V4SnC2As [P-6m2] / r²SCAN / elastic constant C11 297 GPa / elastic constant C12 102 GPa / elastic constant C13 106 GPa / elastic constant C33 304 GPa / elastic constant C44 91.5 GPa
CuGaRhO4 [P4122] / r²SCAN+U / magnetic polarization J 0.16 T
Ba3Pt3Sn [Cmcm] / r²SCAN / mean interband ε″ (800–2500 nm) 23
HgCr2O7 [P32] / r²SCAN+rVV10 / bulk modulus B0 39 GPa
Rb8IBr4Cl3 [R-3m] / HSE / theoretical Eg (with SOC) 5.08 eV
Ni2FeSi [P4/mmm] / r²SCAN + spin-orbit coupling / magnetocrystalline anisotropy constant 1.33 MJ/m³ / anisotropy energy E_ani 0.36 meV per magnetic atom
RbGa3(SeO3)2F6 [P63mc] / r²SCAN / theoretical E_gap 5.81 eV
Cs2HI [R-3m] / r²SCAN+rVV10 / theoretical minimum vertical band gap in the presence of SOC 3.31 eV
LiCeP4O12 [C2/c] / HSE / theoretical E_gap 4.84 eV
Zr3O [R-3c] / r²SCAN / average net Bader charge per Zr atom 0.50 e / average net Bader charge per O atom -1.50 e
MgAu6Ge [I4/mmm] / r²SCAN / 5d-projected local density of states at the Fermi level per eV per gold atom 0.083 / 4s-projected local density of states at the Fermi level per eV per germanium atom 0.056 / 4p-projected local density of states at the Fermi level per eV per germanium atom 0.47
LaScZn [P4/nmm] / r²SCAN / lanthanum electric field gradient (Vzz) 2.92 ×10²¹ V/m² / electric field gradient asymmetry η at the lanthanum nucleus 0.00 / unsigned quadrupole coupling constant (QCC) of La 14.6 MHz / highest zero-field quadrupole resonance frequency of the La nuclei 3.12 MHz / scandium electric field gradient (Vzz) 1.28 ×10²¹ V/m² / electric field gradient asymmetry η at the scandium nucleus 0.00
ordered HfGa0.5Al0.5 [Amm2] / r²SCAN / ΔEf -0.51 eV/atom
YAu5 [Cm] / r²SCAN / unscreened free-carrier plasma energy ħω_p 3.71 eV / minimum principal-axis bare plasma energy ħω_p,min 3.58 eV / Q_LSP (−ε′/ε″) at 633 nm 0.07 / total solar absorptance of an opaque surface 38 % / light transmittance τv of a 10 nm layer 24 % / energy width ΔE of the hyperbolic window 0.00 eV
GdNiAl2 [Cmcm] / r²SCAN / ρλ product along the least favorable axis 22.3 ×10⁻¹⁶ Ω m² / current spin polarization -5 %
AcRuSiH [P4/nmm] / r²SCAN / 6d-projected local density of states at the Fermi level per eV per actinium atom 0.34 / 5f-projected local density of states at the Fermi level per eV per actinium atom 0.071 / 4d-projected local density of states at the Fermi level per eV per ruthenium atom 0.30 / 3p-projected local density of states at the Fermi level per eV per silicon atom 0.21 / 1s-projected local density of states at the Fermi level per eV per hydrogen atom 0.022